First-principles data

When MgZnO2 (Pmc21) with Ce on 3.12% of the Mg sites (6.6×10²⁰ cm⁻³) (ordered alloy, periodic array of neutral dopants, at the undoped r2SCAN lattice, no spin-orbit coupling) is calculated with DFT-r2SCAN (remark: the same calculation in HSE06 missed its lab check), the optical effective mass along a (undoped host with as many electrons in rigid bands) is 0.429 m_e, the optical effective mass along b (undoped host with as many electrons in rigid bands) is 0.448 m_e and the optical effective mass along c (undoped host with as many electrons in rigid bands) is 0.439 m_e.